Computed values

| Crystal | Case | Functional | Remark | Quadrupole coupling C_Q of ²H [MHz] | Field-gradient asymmetry η |
|---|---|---|---|---|---|
| amorphous InGaZnO4 of low density (4.75 g/cm³) | H atom (neighbours Ga at 1.61 Å (which has 3 O), In at 2.21 Å (5 O); nearest O at 2.68 and 2.79 Å) at interstitial H (charge -1; as H on metal; nearest metals Ga at 1.6 Å, In at 2.2 Å, Zn at 3.5 Å, Zn at 3.8 Å and In at 4.0 Å) | HSE06 on r2SCAN geometries | such values missed their lab check, which had only other elements; a learned potential made the glass; usually not the lowest form at this charge | 0.060 | 0.37 |